Simulation summary

Be at the Ga position in ordered Ga$_{0.25}$Al$_{0.75}$P [No. 215] (an ordered alloy, with the pure elements as reservoirs) was studied in HSE06 hybrid DFT (remark: not checked against measurements), where its formation energy with Fermi level in mid gap equals 0.64 eV, its most stable charge with Fermi level in mid gap equals -1 e and its formation energy with Fermi level at valence band top (charge -1) equals 1.80 eV.

Within rev-vdW-DF2 with HSE06 band edges, interstitial Mg in stibnite Sb$_{2}$S$_{3}$ (with the pure elements as reservoirs) (remark: a lower state may be missing; not checked against measurements) is found to have a formation energy with Fermi level in mid gap of -1.61 eV and a most stable charge with Fermi level in mid gap of 2 e.

Ga at the Pb position in galena (PbS) [No. 225] (with the pure elements as reservoirs) was studied in rev-vdW-DF2 with HSE06 band edges (remark: not checked against measurements), where its formation energy with Fermi level in mid gap equals 0.60 eV and its most stable charge with Fermi level in mid gap equals 1 e.

Sb on Mg's site in MgAl2O4 spinel [Fd-3m] (with the pure elements as reservoirs) was studied in HSE06 hybrid DFT (remark: not checked against measurements), where its formation energy with Fermi level in mid gap equals 6.84 eV, its most stable charge with Fermi level in mid gap equals 1 e, its formation energy with Fermi level at valence band top (charge +3) equals -1.89 eV, its formation energy with Fermi level at valence band top (charge +2) equals 0.49 eV, its formation energy with Fermi level at valence band top (charge +1) equals 3.25 eV and its formation energy with Fermi level at valence band top (charge 0) equals 8.65 eV.

K at the B position in cubic BAs (with the pure elements as reservoirs) was studied in r2SCAN with HSE06 band edges (remark: not converged with the cell's size; not checked against measurements), where its formation energy with Fermi level in mid gap equals 7.26 eV and its most stable charge with Fermi level in mid gap equals 0.00 e.

Within rev-vdW-DF2 with HSE06 band edges, Pt on Dy's site in Dy2O3 [Ia-3] (on the 24d site with 6 O neighbours at a mean 2.28 Å, with the pure elements as reservoirs) (remark: the guest's 4f shell is frozen; not checked against measurements) is found to have a formation energy with Fermi level in mid gap of 9.39 eV and a most stable charge with Fermi level in mid gap of -1 e.

Within r2SCAN with HSE06 band edges, Cu at the Si position in zircon (ZrSiO$_{4}$) (with the pure elements as reservoirs) (remark: not checked against measurements) is found to have a formation energy with Fermi level in mid gap of 8.55 eV and a most stable charge with Fermi level in mid gap of -2 e.

Within rev-vdW-DF2 with HSE06 band edges, Sr at the Zn position in zincblende ZnTe (with the pure elements as reservoirs) (remark: not converged with the cell's size; not checked against measurements) is found to have a formation energy with Fermi level in mid gap of -0.86 eV and a most stable charge with Fermi level in mid gap of 0.00 e.

B at the Cd position in ordered Mg$_{0.75}$Cd$_{0.25}$Te [No. 215] (an ordered alloy, with the pure elements as reservoirs) was studied in HSE06 hybrid DFT (remark: not checked against measurements), where its formation energy with Fermi level in mid gap equals 3.22 eV, its most stable charge with Fermi level in mid gap equals 1 e, its formation energy with Fermi level at valence band top (charge +1) equals 1.84 eV and its formation energy with Fermi level at valence band top (charge -1) equals 6.48 eV.

C at the O position in tetragonal perovskite TiBaO$_{3}$ (on the 2c site with 2 Ti neighbours at a mean 1.99 Å, with the pure elements as reservoirs) was studied in r2SCAN with HSE06 band edges (remark: the perfect host is probably unstable at 0 K; an unsure finite-size correction; not checked against measurements), where its formation energy with Fermi level in mid gap equals 3.41 eV and its most stable charge with Fermi level in mid gap equals 6 e.

Ge on Mg's site in MgZn3Se4 [P-43m] (an ordered alloy, with the pure elements as reservoirs) was studied in HSE06 hybrid DFT (remark: not checked against measurements), where its formation energy with Fermi level in mid gap equals 3.31 eV, its most stable charge with Fermi level in mid gap equals 1 e, its formation energy with Fermi level at valence band top (charge +2) equals 0.68 eV, its formation energy with Fermi level at valence band top (charge +1) equals 1.99 eV and its formation energy with Fermi level at valence band top (charge 0) equals 3.51 eV.

Ta on Zr's site in PbZrO3 [Pbam] (with the pure elements as reservoirs) was studied in rev-vdW-DF2 with HSE06 band edges (remark: not checked against measurements), where its formation energy with Fermi level in mid gap equals 0.78 eV and its most stable charge with Fermi level in mid gap equals 1 e.